Calculated properties

- GaAl₂Mn₆B₆ (C2/m): r2SCAN (remark: doubtful: it includes the strain energy of another functional's geometry) energy of mixing from Mn2AlB2 and Mn2GaB2 in the Cmmm structure 2.065 meV/atom